Calculated properties

We ran r²SCAN+rVV10 on the band of the O-H stretch of OH bonded to Hf and O (one mode per cell) at the reacting site after the step O-HfCl3* + H2O2 → O-HfCl2(OOH)* + HCl (earlier: HfCl4 binds at O-H and loses Cl as HCl) on SiO₂(101) (α-cristobalite, 4.9 single silanols/nm²) (in-plane cell area of 1.6 nm²) (remark: such values missed their lab check in r2SCAN+rVV10; the product may have lower forms) and found that its harmonic frequency is 3651 cm-1, its anharmonic wavenumber ν̃_anh (Morse approximation) is 3459 cm-1 and its harmonic freq. (deuterated, H → D) is 2660 cm-1.